formula	space group	case	functional	remark	result
bare Mo(110) slab	-	reaction [C4H9O3P]H* + MoCl5 → [C4H9O3P]MoCl4* + HCl at a full inhibitor layer of butylphosphonic acid (bound by BuPO3H2 → PC4H10O3* + ½ H2; 5.9 per nm²), 1.54 nm² cell	r2SCAN+rVV10	not checked against measurements; from a constrained structure, not a true saddle; the adsorbed precursor is ionized, so this holds only at about one per cell	activation barrier relative to the adsorbed state 5.02 eV
O vacancy with added H near the amorphous HfO₂/amorphous SiO₂ interface	-	0.3 Å into the amorphous HfO2 from interface 1	HISS	one site in one model; a metastable level in HSE06; its depth differs with its charge; the same calculation in HSE06 missed its lab check	(0/-1) charge transition level above the a-HfO₂ VBM 3.81 eV
Ca₂Pd₂Cd	Immm	r2SCAN structure, axes a < b < c	LAK	-	areal ballistic conductance for transport normal to the (001) plane 0.411 ×10¹⁵ S/m²; areal ballistic conductance for transport normal to the (100) plane 0.592 ×10¹⁵ S/m²; areal ballistic conductance for transport normal to the (010) plane 0.505 ×10¹⁵ S/m²; areal ballistic conductance for transport normal to the (110) plane 0.581 ×10¹⁵ S/m²; areal ballistic conductance for transport normal to the (101) plane 0.594 ×10¹⁵ S/m²; areal ballistic conductance for transport normal to the (011) plane 0.492 ×10¹⁵ S/m²
bare (110) face of Cu	-	recoil ejection of Cu from the surface, kick along the outward normal to the Cu atom, which has 7 Cu-Cu bonds to the surface and is outermost, 0.72 nm² cell at 0 K	r2SCAN molecular dynamics	this method missed its lab check on differences between elements' cohesive energies; from the kinematics of one elastic head-on hit from behind, so not a sputtering threshold	minimum He projectile energy E_min for the threshold recoil 20.5 eV; minimum Ne projectile energy E_min for the threshold recoil 6.24 eV; minimum Ar projectile energy E_min for the threshold recoil 4.81 eV; minimum Kr projectile energy E_min for the threshold recoil 4.65 eV; minimum Xe projectile energy E_min for the threshold recoil 5.19 eV; knock-on threshold (incident electron energy) 118 keV
InGaZnO₄ (amorphous, quench rate = 270 K/ps)	-	O atom (of a hydroxyl; neighbours Zn at 2.09 Å (which has 4 O), In at 2.18 Å (5 O), In at 2.23 Å (5 O); H at 1.027 Å; 1.03 Å from the defect) at interstitial H (charge +1; as a hydroxyl; nearest metals In at 2.4 Å, In at 2.6 Å, Zn at 2.8 Å, Zn at 2.8 Å and Ga at 2.8 Å)	r2SCAN meta-GGA	such values missed their lab check; a learned potential made the glass; the sign means little, as η is near 1	¹⁷O quadrupolar coupling constant C_Q 3.33 MHz; quadrupole asymmetry parameter η 0.84
NH₃ adsorbed on H-terminated Si(110), with one H on each top Si atom	-	coverage 0.80 per nm², intact	RPA+rSE@PBEsol//r2SCAN+rVV10	not checked against measurements	adsorption energy E_ads (negative = exothermic) -0.16 eV
ruthenium monoaluminide	Pm-3m	in biaxial tension in (110), equal strains in the plane, free along its normal	r2SCAN meta-GGA	run without spin, though a magnetic state lies lower at the highest stress	interatomic distance of the most elongated Ru-Al neighbor pair at 0% applied biaxial strain 2.582 Å; interatomic distance of the most elongated Ru-Al neighbor pair at 0.8% applied biaxial strain 2.602 Å; interatomic distance of the most elongated Ru-Al neighbor pair at 2% applied biaxial strain 2.633 Å; interatomic distance of the most elongated Ru-Al neighbor pair at 4% applied biaxial strain 2.685 Å; interatomic distance of the most elongated Ru-Al neighbor pair at 6% applied biaxial strain 2.736 Å
amorphous indium zinc oxide with an atomic In:Zn ratio of 1:2	-	O atom (bonded to 2 In and 2 Zn at 1.92 to 2.16 Å), defect-free, quenched sample 1	r2SCAN with semicore states	such values missed their lab check; a learned potential made the glass	¹⁷O quadrupolar coupling constant C_Q 1.93 MHz
the aqueous half-reaction [Cu(C2H7NO)2(H2O)2]²⁺ + e⁻ ⇌ [Cu(C2H7NO)2]⁺ + 2 H2O	-	ligand, in any protonation state: ethanolamine	r2SCAN-D4/SMD//B3LYP-D4 with no outer waters and a literature proton hydration energy	the same calculation in ωB97M-V/SMD missed its lab check; the method's mean absolute error on like measurements is 0.26 V	E°_red (vs. SHE) 0.15 V
polar o-phase (Pca21) HfO₂ (010) film with 6 layers of metal ions and vacuum on both sides	-	polar axis c, with 1 × (O replaced by NH) on each face per 26 Å² cell	PBEsol on r2SCAN+rVV10 geometries	not checked against measurements	surface formation energy (mean of both faces, relative to the crystal and free NH3 and H2O at 0 K) 2.62 J m-2; formation energy relative to bulk monoclinic P21/c and gas-phase NH₃ and H₂O at 0 K 777.0 meV per cation; bulk energy of the parent phase with respect to monoclinic P21/c bulk 60.0 meV per cation; ΔE per O → NH substitution vs. the bare slab (NH₃ in, H₂O out, negative if favorable) 1.155 eV
SiN:H (Si-rich, amorphous, H content 13 at.%, model Si₅₂N₅₆H₁₆)	-	reaction Si-H + HF → Si-F + H2 of one molecule with one Si-H bond, at one 1.49 Å bond picked for a low transition state, with the attacked Si bonded to 1 H, 2 N and 1 Si, and the leaving H to 1 Si	transition-state theory on r2SCAN+rVV10	not checked against measurements; the glass is a bond-switching model; no tunnelling or back reaction	log10 prefactor (s⁻¹, incl. ZPE term, 900 °C) 12.6
α-gallium(III) nitride	-	Ga self-interstitial (Gaᵢ), net spin 1 μB at charge +2 and 0 μB at charge +1	DD-r2SCAN	such values missed their lab check	vertical transition energy for radiative electron capture, initial charge state +2 0.43 eV; vertical photoionization energy for electron emission from charge state +1 2.41 eV; vertical emission energy for radiative capture of a hole by the defect in charge state +1 1.28 eV; Franck-Condon photoionization energy for hole release from charge +2 3.26 eV
cubic boron monoarsenide	-	O replacing As (O_{As}), charge +1, O relaxed off the site, no free-carrier scattering, 1e20 defects/cm³	PBEsol (partly with r2SCAN force constants) + T-matrix and Boltzmann transport	the same calculation in r2SCAN missed its lab check on dopants that give free carriers; from a small supercell, whose images affect the defect strongly	mean rate of pure mass-difference scattering of phonons by defects at 1.5 THz 0.14 ns⁻¹; mean rate of pure mass-difference scattering of phonons by defects at 2 THz 0.44 ns⁻¹; mean rate of pure mass-difference scattering of phonons by defects at 3 THz 2.2 ns⁻¹; mean rate of pure mass-difference scattering of phonons by defects at 4 THz 8.3 ns⁻¹; mean rate of pure mass-difference scattering of phonons by defects at 6 THz 47 ns⁻¹; mean rate of pure mass-difference scattering of phonons by defects at 8 THz 52 ns⁻¹
B in place of one Co atom 3.8 Å below the Co/Si-terminated CoSi2(110) surface	-	-	RPBE on rescaled rev-vdW-DF2 geometries	the same calculation in rev-vdW-DF2 missed its lab check on pure metals	substitution energy of B for Co (B referenced to gas-phase BH₃ minus 3/2 H₂, Co to ferromagnetic bulk Co) 0.82 eV
gas-phase reaction InH2Me → InH + CH4	-	-	transition-state theory on ωB97M-V//PBE0-D3(BJ)	not checked against measurements	log10 of the HPL rate constant k∞ in s⁻¹ at 200 °C -13.9; log10 of the HPL rate constant k∞ in s⁻¹ at 300 °C -9.1; log10 of the HPL rate constant k∞ in s⁻¹ at 400 °C -5.7
bare (100) face of TiN vs. amorphous SiO₂ with 4.1 OH per nm²	-	initial uptake of tricarbonyl(1,3-cyclohexadiene)ruthenium after the inhibitor butylphosphonic acid (100 Pa; a layer with a one-molecule gap in each cell wherever it stays), precursor at 10 Pa	transition-state theory on r2SCAN+rVV10 (no better than guessing on published processes)	this method missed its lab check on sticking probabilities; first steps on ideal surfaces, not a film's selectivity; one patch of a glass that a learned potential made; the slab has a lower form; this approach missed its lab check on selectivity; uptake on TiN(100) may be too low	orders of magnitude in uptake-rate ratio, TiN(100) over SiO₂, at 150 °C -27.5; orders of magnitude in uptake-rate ratio, TiN(100) over SiO₂, at 250 °C -22.6; orders of magnitude in uptake-rate ratio, TiN(100) over SiO₂, at 350 °C -19.3
O on S's site in free-standing monolayer 1T-HfS2	-	-	HSE06 hybrid DFT	a lower bound, as the guest's own compounds aren't counted; not checked against measurements	E^f(q = 0) at the Hf-rich limit, O chemical potential set by gaseous O₂ -4.98 eV; E^f(q = 0) at the S-rich limit, O chemical potential set by gaseous O₂ -2.32 eV
amorphous multicomponent oxide with In, Ga and Zn cations in a mole ratio of 2:1:3	-	random atom, defect-free	LAK ΔSCF on r2SCAN geometries	not checked against measurements; a learned potential made the glass	ΔEB(O 1s) averaged over the 4 sites with a first coordination shell of 3 In and 1 Zn, measured from the mean O value in the film without defects -0.06 eV; O 1s XPS binding-energy shift from the element's average in the defect-free film (mean over the 3 sites with a bonding environment of 1 In, 1 Ga and 2 Zn) 0.09 eV; mean shift in Zn 2p core-electron binding energy (ΔCEBE) across 4 sites, measured from the zinc average in the defect-free film 0.25 eV; Zn 2p BE shift vs. the defect-free film's Zn mean (lowest of 4 sites) -0.04 eV; Zn 2p core-level binding energy shift relative to the Zn average in the defect-free film (maximum over 4 sites) 0.90 eV; 1σ spread of the Zn 2p core-level binding-energy shift over 4 sites 0.44 eV
amorphous multicomponent oxide with In, Ga and Zn cations in a mole ratio of 1:3:2	-	O atom (of a hydroxyl; neighbours Ga at 1.83 Å (which has 4 O), Zn at 2.19 Å (3 O); H at 0.979 Å; 0.98 Å from the defect) at interstitial H (charge -1; as a hydroxyl; nearest metals Ga at 2.3 Å, Zn at 2.5 Å, Ga at 2.8 Å, Zn at 2.8 Å and Ga at 2.9 Å)	r2SCAN ΔSCF	a learned potential made the glass; metals trap two of the electrons, and in HSE06 such forms are almost never as stable as charge +1; without the cell's charged background, about 0.2 eV higher per unit of positive charge	ΔBE(O 1s) relative to the O mean in the defect-free film 1.25 eV
amorphous SiO₂ with 4.1 OH per nm², carrying the product of O-H* + MoOCl₄ → O-MoOCl₃* + HCl	-	H2 adsorbed, 1.45 nm² cell, gas at 10 Pa	transition-state theory on rev-vdW-DF2//r2SCAN+rVV10	not checked against measurements; one patch of a glass that a learned potential made; the slab has a lower form	base-10 logarithm of the equilibrium fractional coverage of the intact adsorbate at 250 °C, without reactions -6.7
ruthenium metal	Fm-3m	cleavage along the (100) plane, cut between atomic planes 1.89 Å apart	r2SCAN meta-GGA	-	number of broken bonds per unit area 55.8 per nm²; P-wave modulus perpendicular to the plane 502 GPa
amorphous multicomponent oxide with In, Ga and Zn cations in a mole ratio of 5:1:3	-	O atom (bonded to 3 In and 1 Zn; 3.52 Å from the defect) at interstitial H (charge +1; as a hydroxyl; nearest metals In at 2.5 Å, In at 2.5 Å, In at 3.0 Å, In at 3.0 Å and In at 3.0 Å)	r2SCAN meta-GGA	not checked against measurements; a learned potential made the glass; without the cell's charged background, about 0.2 eV higher per unit of positive charge; with the core hole its sign may differ	O 1s binding energy shift without final-state effects, relative to the O average in the defect-free film -0.13 eV; initial-state ΔBE(O 1s) vs. the same atom without the defect 0.00 eV
Ir(CH₂CHCCH₂)(ads) on Ir(211)	-	-	rev-vdW-DF2	-	nearest-neighbor distance from adsorbate Ir to surface Ir 2.53 Å; shortest C–Ir bond length between adsorbate and surface 2.04 Å; max. C-C bond length (adsorbate) 1.49 Å; d(Ir–C) in the adsorbate 2.09 Å
(Sc, Sb) co-doped TiO₂ in the α-PbO₂ structure (1 Sc and 1 Sb on Ti sites per 8 f.u.)	-	lowest arrangement found, stress-free	HSE06 on r2SCAN+rVV10 geometries	the same calculation in r2SCAN+rVV10 missed its lab check; these methods wrongly put other TiO2 phases below rutile; the α-PbO2-type cell's phonons weren't tested	total energy with respect to the rutile phase -0.6 meV per formula unit